Calculated properties

- cesium barium arsenide CsBaAs (#129): HSE06 computed least direct gap 1.52 eV
- RhSbS (#198): HSE06 computed least direct gap 1.82 eV